DFT-r2SCAN predicts that cubic AlKO2 (space group Fd-3m) has a net magnetic moment μ of 0.00 Bohr magnetons per atom.
r²SCAN+rVV10 gives a (1 0 -1)-oriented surface of triclinic Cu15Hg8ReS8Si8Te24 (space group P1) a γ_surf of 0.47 J m⁻².
band alignment in G0W0 (on r²SCAN's bands) predicts that a (1 0 1)-oriented surface of monoclinic Be2MgTe3 (space group Cc) has an E_vac − E_VBM at the G0W0 level of 6.55 eV, an E_vac − E_CBM (G_0W_0) of 3.18 eV, a conduction-band margin for H₂ generation at pH 7 from one-shot GW of 0.84 eV, a G0W0 driving force for oxygen evolution at pH 7 of 1.30 eV and a limiting driving force for water splitting at pH 7 on the most stable surface (G0W0) of 0.84 eV.
r²SCAN+rVV10 gives Ag2HgGeTe3Se (space group Cm) a mass density of 6.60 g/cm3, a formation energy ΔEcp relative to the most competing phases of 27 meV per atom and a cohesive energy of the solid of 2.79 eV per atom.